DFT results

Q: What does r2SCAN meta-GGA give for an O atom (bonded to 4 Zn; 3.10 Å from the defect) at an O vacancy holding one H (charge +1; as H on metal; the missing O was bonded to 2 In and 2 Zn; nearest metals Zn at 1.9 Å, In at 2.0 Å, In at 2.2 Å, Zn at 2.4 Å and Zn at 3.0 Å) in amorphous phase of In-Ga-Zn-O with 5:1:6 cation stoichiometry (remark: such values missed their lab check; a learned potential made the glass)?
A: The quadrupole coupling C_Q of ¹⁷O is -1.55 MHz and the field-gradient asymmetry η is 0.12.

Q: What does LAK on r2SCAN geometries give for a Zn atom (bonded to 4 O at 1.92 to 2.05 Å) in amorphous indium zinc oxide with an atomic In:Zn ratio of 1:2 (defect-free, melt-quenched sample 1) (remark: such values missed their lab check; a learned potential made the glass)?
A: The quadrupole coupling C_Q of ⁶⁷Zn is 20.0 MHz.